First-principles data

r2SCAN on HSE06 geometries gives the C–O complex (C_N–O_N) in BN (boron nitride) in F-43m (charge +1, spin 1/2, about C1 symmetry, nucleus: B with 1 C at 1.53 Å, 2 N at 1.53 to 1.54 Å and 1 O at 1.67 Å, 1.53 Å from the atom with the most spin) a ¹¹B nuclear quadrupole coupling eQV_zz/h of 3.06 MHz and a Voronoi atomic spin population ρ of -0.001 electrons.